DFT results

[PBE+D3(BJ)] InGaPAs (P1), neutral Ga interstitial, 24 atoms per supercell, pure elements as reference (remark: doubtful: it includes the strain energy of another functional's geometry): formation energy = 2.21 eV